DFT results

crystal; space group; method; r²SCAN ΔE_ads(H) [eV]
Re2SnTi3(001) surface; P4/mmm; r2SCAN; -0.789